Computed values

Compound; Symmetry; Case; Method; Remark; Result
Pt(MeCp)Me3 adsorbed on bare NiAl(110); -; intact molecule, surface coverage 1.08 nm^-2; r²SCAN+rVV10; -; "E_def(surface) 0.00 eV; adsorbate deformation energy 0.01 eV; interaction energy between the distorted adsorbate and distorted surface -0.71 eV; non-local van der Waals contribution to the adsorption energy -0.47 eV"
TiO2:Al (rutile, 2 Al_Ti + 1 V_O in 8 f.u.); -; fully strained (110) epilayer on SnO2, lowest-energy configuration sampled, SG P1, axes as in ideal rutile, a ≤ b; PBEsol on r²SCAN+rVV10 geometries; this method missed its lab check; "optical dielectric constant ε_opt (E ∥ a) 5.18; ε∞ (E ∥ b) 5.45; cc component of the high-frequency dielectric tensor ε∞ 5.87"
2×1-reconstructed Si0.5Ge0.5(100) surface, one F per dimer atom; -; etch step F2(g) → F (on a further Ge and a further Si) + F (on the site's own Si), with the surface's Ge-Si parted (the first reaction of F2 near the Si-Ge dimer bond of (*Ge)2(*GeF)SiF), site with one Ge atom initially bonded to one F (1.74 Å) and three Si (2.40, 2.41, 2.46 Å), 1.22 nm² surface cell; transition-state theory on RPBE//r²SCAN+rVV10; "r2SCAN+rVV10 missed its lab check on barriers; another bond may react more easily; one random arrangement of the alloy; the saddle may be that of another motion"; "log10 of the rate in s⁻¹ at which a free site reacts over the barrier with the gas at 1 Torr, 25 °C 0.2; log10 of the rate in s⁻¹ at which a free site reacts over the barrier with the gas at 1 Torr, 250 °C 1.7; log10 of the rate in s⁻¹ at which a free site reacts over the barrier with the gas at 1 Torr, 600 °C 2.6"
gas-phase reaction Ru(C2H5)Cp(CO)2 → Ru(C2H5)Cp(CO) + CO; -; -; optB88-vdW//PBE0-D3(BJ); the same calculation in ωB97M-V missed its lab check; heat of reaction, ΔH, at 298 K 169.6 kJ mol⁻¹
second intermediate in the aqueous cleavage of the Si-Si bond of Si(OH)3-SiH3 (a cluster model of silicon) by F⁻ with NH4⁺; -; "3 further explicit waters, etchant at 1 mol/L, its parts already together, associative path; at this point: with the bond broken and a new group on the center"; ωB97M-V/SMD//B3LYP-D4; -; "IAO partial charge of the central Si 1.98 e; IAO partial charge of the leaving silicon atom -0.24 e; bond order (Wiberg) of the new Si–F linkage 0.62"
wurtzite GaN doped with 33.3% In on the cation sites; -; (0001) film, εxx = εyy = +2%, single SQS cell (Ga32In16N48), single ferroelectric domain; DFT (r2SCAN); the same calculation in r2SCAN+rVV10 missed its lab check; out-of-plane d33,f of a substrate-clamped film 4.18 pm/V
W; Im-3m; Rh on W's site at the coherent twin boundary on (112); RPBE on r²SCAN geometries; not checked against measurements; "ΔE_seg (site adjacent to the fault plane, nearest position, negative = segregation favored) -0.538 eV; ΔE_seg (most favorable site near the fault, negative = segregation favored) -0.700 eV"
interstitial H in a stack of amorphous Al2O3 between Ru(0001) electrodes; -; 1.1 Å from the electrode's outer plane at interface 1, 10.5×10¹³ per cm²; hybrid DFT (HSE06); "one site in one model; run without spin"; "electron transfer to the electrode from the defect (QTAIM/Bader), number of electrons -0.25; Bader partial charge of H -0.28 e"
α-alumina; #167; V_O–V_O, charge -1, spin 1/2, about Ci symmetry, nucleus: O with 4 Al at 1.85 to 2.01 Å, 3.2 Å from the atom with the most spin, mean of 2 alike; r²SCAN on HSE06 geometries; in a test radical the isotropic part was over 25% off the all-electron value; "¹⁷O isotropic hyperfine coupling constant -32.8 MHz; anisotropic part b of the ¹⁷O hyperfine interaction (A∥ = a_iso + 2b) -3.44 MHz"
monolayer Ga2S3 in the α-In2Se3 structure; -; at -4% biaxial strain, uniform polarization reversal at fixed lattice, starting with the fourfold metal below and sixfold above, s is the path length over all atoms; r²SCAN+rVV10; not checked against measurements; "electrostatic potential difference Δφ at reaction coordinate s = 0.29 Å, vacuum above minus below -1.66 V; electrostatic potential difference Δφ at reaction coordinate s = 0.59 Å, vacuum above minus below -1.58 V; electrostatic potential difference Δφ at reaction coordinate s = 0.9 Å, vacuum above minus below -1.43 V; electrostatic potential difference Δφ at reaction coordinate s = 1.22 Å, vacuum above minus below -1.22 V; electrostatic potential difference Δφ at reaction coordinate s = 1.55 Å, vacuum above minus below -0.87 V; electrostatic potential difference Δφ at reaction coordinate s = 1.85 Å, vacuum above minus below -0.52 V"
anatase TiO2(001) hydroxylated to 4.7 terminal OH groups/nm²; -; "Ti atom (in C9H21O6Ti; bonded to 3 O, and to 2 O of the surface) of the adsorbed product of the step O-Ti(OiPr)3* + O3 → O-Ti(OiPr)2(OCMe2-OOOH)* (earlier: Ti(OiPr)4 binds at O-H and loses OiPr as iPrOH), θ = 0.78 nm⁻²"; PBEsol ΔSCF on r²SCAN+rVV10 geometries; "its lab check passed, but had no case like this; the real surface's full reconstruction is left out; the product may have lower forms; less sure for a transition metal in a compound"; Ti 2p3/2 core-level shift with respect to the substrate line -0.77 eV
m-hafnium oxide; -; W_i, charge +2, atom: Hf with 7 O at 2.04 to 2.31 Å and 1 W at 2.55 Å, 2.5 Å from the defect; r²SCAN ΔSCF; "such values missed their lab check, which had only other elements; the frozen core may make Hf's shifts 10 to 20% too large; less sure, as charge may have moved towards the hole"; "ΔBE(Hf 4f) vs. defect-free bulk -0.71 eV; final-state relaxation contribution to the Hf 4f BE shift from the perfect-lattice value -0.43 eV"
4H-SiC; P63mc; B on C's site next to interstitial O, 4H polytype, charge 0, spin 1/2, on the hexagonal site of C, about Cs symmetry, nucleus: Si with 4 C at 1.88 to 1.89 Å, 4.66 Å from the atom with the most spin; r²SCAN on HSE06 geometries; this charge is never the stable one; spin-up minus spin-down electron count in the atom's Voronoi cell 0.029 electrons
rutile modification of TiO2; -; (101) film strained 25% of the way to the lattice of MoO2, space group P21/c, the ideal rutile cell's axes, single domain at 0 K and fixed strain; DFT (LDA); "the same calculation in r2SCAN+rVV10 missed its lab check; undoped rutile TiO2 comes out much too soft"; "lowest eigenvalue of ε(0) 240; middle principal value of the diagonalised static permittivity tensor 342; static relative permittivity εr (maximum principal value) 650"
Cu_Ti in a-Ti42Si8N50; -; mean of the per-site values; RPBE on r²SCAN geometries; "not checked against measurements; a learned potential made the glass"; substitutional defect formation energy (bulk Cu and bulk Ti reservoirs) 2.53 eV
bare monoclinic ZrO2(-111); -; ordered monolayer of the phosphonic acid C12H27O3P (R-PO(OH)2 → RPO3H* + H*, R = dodecyl, H* on a surface anion), 4.51 molecules per nm², 2 per cell; BEEF-vdW on rev-vdW-DF2 geometries; "not checked against measurements; a proton has passed between the heads, so the equation gives their average form"; energy change per molecule on reaction of the gas with the uncoated surface (negative if energy is released) -2.51 eV
alpha-quartz silica; -; C_O–As_Si, charge 0, spin 1/2, about C1 symmetry, nucleus: As with 2 O at 1.79 to 1.80 Å and 1 C at 1.89 Å, part of the defect, 1.89 Å from the atom with the most spin; DD-PBE0 on HSE06 geometries; the isotropic part lacks core polarization; "isotropic part of the ⁷⁵As hyperfine interaction -7.52 MHz; b(⁷⁵As) (anisotropic hf term, A∥ = a + 2b) -17.8 MHz"
YAl3N4; #8; As_N, atomically ordered alloy, substitution at the 2a Wyckoff site, 4 neighbouring Al atoms, average site–Al distance 2.02 Å; hybrid DFT (HSE06); "a lower state may be missing; the host's gap may be too narrow"; "E(2+/3+) - E_VBM 0.44 eV; E_CBM - E(2+/3+) 3.30 eV; E(0/2+) - E_VBM 0.84 eV; E_CBM - E(0/2+) 2.90 eV"
isolated system of one neutral zinc atom and one neutral germanium atom; -; interaction energy as a fraction of the bare internuclear repulsion, lowest state identified; scalar-relativistic r²SCAN; not checked against measurements; "screening function at an interatomic distance of 0.25 Å 0.178; screening function at an interatomic distance of 0.3 Å 0.140; screening function at an interatomic distance of 0.35 Å 0.109; screening function at an interatomic distance of 0.4 Å 0.0845; screening function at an interatomic distance of 0.45 Å 0.0671; screening function at an interatomic distance of 0.5 Å 0.0544"
gas-phase reaction Al(OAc)3 → Al(OAc)2 + OAc; -; -; r²SCAN-D4//PBE0-D3(BJ); not checked against measurements; bond dissociation enthalpy (BDE) at 298 K 544.4 kJ mol⁻¹
additional F adatom on Mo(110) already carrying 7.1 F atoms/nm²; -; surface cell area 1.12 nm²; rev-vdW-DF2; "this method missed its lab check on clean surfaces; the layer rearranges into a higher form than its reference, and a lower one may exist"; "chemisorption or physisorption energy (negative if bound) -4.89 eV; E_ads − E_ads(clean surface), positive if weaker 0.29 eV"
CH3C(C)CH + O → CH2C(C)CH + OH reaction with all species adsorbed on Ru(10-15); -; -; harmonic transition-state theory on r²SCAN+rVV10//rev-vdW-DF2; the same calculation in rev-vdW-DF2 missed its lab check on barriers; "log10 k_fwd (s⁻¹ per site, unit coverages) at 200 °C -2.7; log10 k_fwd (s⁻¹ per site, unit coverages) at 300 °C -0.1; log10 k_fwd (s⁻¹ per site, unit coverages) at 400 °C 1.8; log10 of the backward rate constant in site⁻¹ s⁻¹ at 300 °C and unit coverages 5.5"
an isolated pair of neutral Li and Fe atoms; -; lowest electronic state found, spin-unrestricted; scalar-relativistic Hartree-Fock; unlike r2SCAN's; "Nα − Nβ at R = 0.8 Å 3; Nα − Nβ at R = 0.9 Å 3; Nα − Nβ at R = 1 Å 3"
an O vacancy near the interface of amorphous SiO2 on amorphous InGaZnO4 (model 2); -; 2.3 Å into the amorphous InGaZnO4 from interface 1, total charge +2, reaction: H in the O vacancy + H on a nearby anion → the vacancy + H2; hybrid DFT (HSE06); "one path at one site in one model; an end point may not be fully relaxed; may include a change elsewhere in the stack; the path dips below its start; the reactants have a lower arrangement; not checked against measurements"; ΔE = E_final − E_initial 1.13 eV